Computed values

- double perovskite Ba2ScSbO6: N12 static dielectric constant 21.8; vs experiment: Ba2ScSbO6 (tetragonal): static permittivity 24.3 (at 1 MHz)
- W8Al3Ga (Immm): DFT (r2SCAN) formation energy 0.05 eV per atom
- MgAg2SnTe4 (#82): PET-MAD-S 1.6 (machine-learned potential) mean lattice thermal conductivity at 300 K 1.330 W/(m K), lattice thermal conductivity across the c axis at 300 K 1.326 W/(m K), lattice thermal conductivity along the c axis at 300 K 1.337 W/(m K), mean lattice thermal conductivity at 300 K with a single isotope of each element 1.337 W/(m K)
- CuCrO2 (#63), [100] axis strained uniaxially by -3%: optPBE-vdW magnetic moment 0.00 μB per atom
- ZnGeTeO6 (#149): r²SCAN+D3(BJ) calculated smallest direct gap 2.879 eV
- Cs4Au2SbAs (#38): hybrid DFT (HSE06) lowest optical phonon at the zone centre (negative if imaginary) 28.57 cm⁻¹
- SnSi3 (R3m), +1.6% biaxial strain in the (0001) plane: GFN1-xTB (tight binding) energy relative to the unstrained cell 5.059 meV/atom, mean in-plane stress, positive in tension 2.081 GPa
- Ba3FeBi2O9 (#164), at a pressure of 3 GPa: PET-OMat-S (machine-learned potential) volume 15.2 Å³ per atom
- ordered SnSe0.5Te0.5 (#166), lattice parameters set to Pb2SeTe values: DFT (r2SCAN) lowest optical phonon at the zone centre (negative if imaginary) -80.61 cm⁻¹
- ordered MgSe0.2Te0.8 (#119): DFT (PBEsol) (remark: without LO-TO splitting) highest zone-center phonon 289 cm⁻¹
- Li2PdGa (#216): DFT (PBEsol) calculated band gap 0.00 eV
- Ti4CoNi7 (P2/m): EAM (force field) (remark: doubtful: the cell and its end members may not have kept one structure) energy of mixing from TiCo2 and TiNi2 in the Fd-3m structure 0.098 meV/atom